Calculated properties

AuScO2 [P63/mmc], (10-10) surface, 5.6 Å film | DFT (PBEsol) | conduction band minimum below the vacuum level 3.00 eV